DFT results

Calculations on K2Cu3Ge5O14 [P-1] with PBEsol+DMFT yield a largest lasting moment of a d shell in the paramagnet of 0.870 μB and a largest instantaneous moment of a d shell of 0.944 μB.

Calculations on the MgPd3P(010) surface [P21/m] (5.9 Å thick film) with HSE12s yield a theoretical band gap of 0.0 eV.

With HSE06, we obtain for MnAuO3 [P-1] (remark: not the ground state) a lattice constant a of 4.550 Å, a lattice constant b of 5.910 Å and a lattice constant c of 4.942 Å.

Calculations on the Sc6O5(010) surface [C2/m] (4.7 Å thick film) with MACE-MPA-0 (machine-learned potential) yield a surface energy of 1.3 J/m2.

Calculations on an In substitutional on Mg (12-fold site) in Mg9LaGa3 [P-1] (1 in every 18 substituted) with r2SCAN yield a density of states within about 0.4 eV of the Fermi level of 0.381 states/eV per atom.

With PBEsol, we obtain for RuIrCu [P4/nmm] a bulk modulus of 272 GPa.

Calculations on ZrCoNiZn [F-43m] with r2SCAN yield a density of states within about 0.2 eV of the Fermi level of 0.814 states/eV per atom and a mean Fermi velocity of 3.129 10⁵ m/s.

With LDA, we obtain for a sheet of ZrI2 an ionization energy of 4.4 eV.